Formula & Space group & Case & Method & Remark & Result & measured \\
\hline
Co₃ScB₂ & P6/mmm & - & r2SCAN & - & unit-cell edge length a 4.868 Å; cell parameter along the c axis 2.929 Å; D_calc 6.722 g/cm^3; mean NN distance 2.160 Å; mean Co–neighbor distance (4 nearest neighbors) 2.030 Å & a = 4.864 Å (298 K) \\
ZnPbBe₂Te₄ & P3m1 & - & HSE06 & - & D_calc 5.756 g/cm^3; mean NN distance 2.603 Å; unit-cell edge length a 4.164 Å; cell parameter along the c axis 15.39 Å; ⟨dNN⟩ (Pb site, 4-fold coordination) 3.119 Å & - \\
ZnCdGeSe₄ & I4̄ & [100] axis strained uniaxially by -2.4% & PBEsol & doubtful & mean electronic dielectric constant ε∞ 8.672; isotropically averaged refractive index n(λ → ∞) 2.945 & - \\
AuSrP & P6̄m2 & - & r2SCAN & without LO-TO splitting & ω_max(Γ) 217 1/cm & - \\
V3Pd & Cmmm & - & r2SCAN & - & DOS near EF (about ±0.2 eV) 1.030 states/eV per atom; average Fermi velocity 3.165 10⁵ m/s; orientationally averaged unscreened plasma frequency 5.176 eV; orientation-averaged ρλ product 7.431 10⁻¹⁶ Ω m² & - \\
SiGe₉ & I4̄m2 & [110] axis strained uniaxially by -0.8% & PBEsol & - & theoretical band gap 0.2 eV & - \\
PbCa₃O₅ & P4̄3m & - & BEEF-vdW & without LO-TO splitting & ω_max(Γ) 534 1/cm & - \\
Au2PdIn & I-4m2 & - & r2SCAN & - & heat of formation -0.3 eV atom⁻¹ & - \\
BiAl₂SbTe₄ & P2/m & at 1 GPa & LDA & without LO-TO splitting & ω_max(Γ) 255 1/cm & - \\
Pt₆TiIn & P4/mmm & - & r2SCAN & - & heat of formation -0.7 eV atom⁻¹ & - \\
Al₃Ru₄Nb & Pmmm & - & SevenNet-0 (machine-learned potential) & - & heat of formation -0.6 eV atom⁻¹ & - \\
D022 niobium trialuminide & - & (110)-plane biaxial strain: -1.6% & r2SCAN & - & strain component in the direction normal to (110) 0.435 % & - \\